DFT results

HISS + one-dimensional multiphonon theory with HSE06 coupling run on hexagonal La2O3 [P-3m1], Mn substitutional on La (Mn_La), total spin moment of 3 μB in the +1 charge state and 4 μB in the 0 charge state, with a metastable structure in the 0 charge state (remark: one charge is never the lowest (negative U); the host also self-traps holes; from an extrapolated curve; such values missed their lab check badly, and real capture can be far faster) finished: hole-capture cross section of the 0 charge state at room temperature, direct multiphonon process = 1.1e-15 cm²
r2SCAN+rVV10 run on free-standing brookite TiO2(001) slab with 2 cation layers, orientation given in the axes of a 9.2 × 5.4 × 5.1 Å cell, both faces clean (remark: not checked against measurements; the film left that phase as it relaxed, and what it became depends on the search) finished: mean surface M–(μ_2-O) bond distance = 1.81 angstrom, average Bader charge on surface O atoms bonded to 2 cations = -1.09 e
LAK + Boltzmann transport with a constant mean free path run on GaPdSc [Pnma], r²SCAN meta-GGA geometry, axes labelled c, a, b from longest to shortest (remark: not checked against measurements) finished: three-axis average of the transverse orbital MR at a field-mean free path product of 100 T nm = 2.3 %, three-axis average of the transverse orbital MR at a field-mean free path product of 1000 T nm = 50 %, ordinary (orbital) longitudinal magnetoresistance averaged over three axes at a field–mean-free-path product of 100 T nm = 0.97 %, ordinary (orbital) longitudinal magnetoresistance averaged over three axes at a field–mean-free-path product of 1000 T nm = 17 %
rev-vdW-DF2 run on single-layer BN stacked on polar single-layer In2Te3 with the α-In2Se3 structure, √3×√3 on 1×1 cells, rotated by 30°, the polar layer strained to fit, the polar layer's dipole away from BN, which lies on its sixfold side (remark: not checked against measurements) finished: valence band maximum with respect to the top-surface vacuum level = -5.404 eV, vacuum-aligned CBM (top-side vacuum reference) = -4.791 eV
RPBE//rev-vdW-DF2 run on bond scission of adsorbed SiCl3OCH(CH3)2 that gives CH3CH(CH3)O* and SiCl3* on Si-terminated C54-type TiSi2(111) (remark: only an estimate, as no saddle converged; the reactant is unbound in this method, so this means little) finished: barrier height from the adsorbed reactant to the transition state = 1.94 eV
HSE06 ΔSCF on r2SCAN+rVV10 geometries run on clean m-HfO2(001), C atom (bonded to 2 H, O and C) of intact adsorbed EtOH, at a coverage of 0.95/nm² (remark: not checked against measurements; the surface is metastable, as it has a lower form; at best metastable, as a reacted form is lower) finished: core-level C 1s binding-energy shift (relative to C bonded to 2 H, O and C in gaseous EtOH) = 0.30 eV
r2SCAN-D4/SMD//B3LYP-D4 run on the aqueous cleavage of the Si-N bond of Si(OH)2-NH in the ring Si(OH)2NH(SiH2NH) (a cluster model of silicon nitride) by HF with H3O⁺, 3 further explicit waters, etchant at 1 mol/L, its parts already together, associative path (remark: this method missed its lab check; the change with temperature is unreliable; ωB97M-V's Si-N barriers are far below those from measured etch rates) finished: log10 of the reaction rate per bond in 1/s from the Eyring equation at 80 °C with the preassociated etchant complex at 1 M = 11.4
r2SCAN ΔSCF on r2SCAN+rVV10 geometries run on surface of dried amorphous SiO2, with exposed Si atoms under strain and 1.4 free OH per square nanometre, C atom (bonded to 2 H, C and S) of intact adsorbed BuSH, at a coverage of 0.69/nm² (remark: its lab check passed, but had no case like this; one small patch, and a learned potential made the glass; the surface is metastable, as it has a lower form) finished: EB(C 1s) (adsorbate-free surface E_vac = 0, calibrated to one experimental line) = 292.16 eV
transition-state theory on r2SCAN+rVV10 run on hydroxylated monoclinic ZrO2(-111) with 4.5 bridging OH nm⁻², reaction [C6H5N]H* + Hf(NMe2)4 → [C6H5N]Hf(NMe2)3* + HNMe2 (Hf(NMe2)4 = tetrakis(dimethylamido)hafnium) at a full inhibitor layer of aniline (bound by aniline + OH* → C6H6N* + H2O; 2.3 per nm²), less one molecule per cell,, lateral cell area 1.33 nm², under 10 Pa of gas (remark: not checked against measurements; from a constrained structure, not a true saddle; the top may be a constrained point on the way into the layer; with estimated vibrations) finished: log10(net TOF / s⁻¹) at 150 °C, without competing reactions = 2.5, log10(net TOF / s⁻¹) at 250 °C, without competing reactions = 0.5, log10(net TOF / s⁻¹) at 350 °C, without competing reactions = -0.8
PBEsol ΔSCF on HSE06 geometries run on epitaxial Al0.25Ga0.75N constrained to the in-plane lattice of its GaN(0001) substrate, Ga atom (bonded to 3 N at 1.96 to 2.00 Å; 1.9 Å from the defect's centre; 1.6 Å into the GaN from the interface at the N face (000-1) of GaN) at an N vacancy (charge 0; spin moment 1 μB; 0.9 Å into the GaN from the interface at the N face (000-1) of GaN) in a stack (remark: atoms' shifts narrowly missed their lab check; one small model of the interface; the alloy is an ordered stand-in) finished: Ga 2p chemical shift due to initial-state effects, relative to the same atom in the defect-free system = 0.35 eV, final-state (screening) contribution to the Ga 2p binding energy shift relative to the same atom in the defect-free structure = -0.59 eV
DFT (r2SCAN) run on V_O near the a-Al2O3/a-InGa3Zn2O8 interface, 0.3 Å into the amorphous InGa3Zn2O8 from interface 1, total charge 0, reaction: the O vacancy + H2 → 2 H on its cations (remark: one path at one site in one model; the products have a lower arrangement; only H's modes are counted; not checked against measurements) finished: ΔZPE of the forward barrier for H = -0.073 eV, zero-point energy contribution to the forward reaction barrier for deuterium = -0.052 eV, zero-point shift of the backward barrier, protium = -0.098 eV, ZPE correction to the reverse activation energy (D) = -0.069 eV, ΔZPE of reaction for H = 0.025 eV, ΔE_ZPE (reaction, D) = 0.018 eV
r2SCAN-D4//PBE0-D3(BJ) run on gas-phase reaction Mo(NEtMe)6 + H2O → Mo(NEtMe)5(OH) + HNEtMe (remark: not checked against measurements; the barrier from the reactants' complex may be much higher) finished: apparent enthalpy barrier of the single step at 298 K, relative to infinitely separated reactants = 170.9 kJ mol⁻¹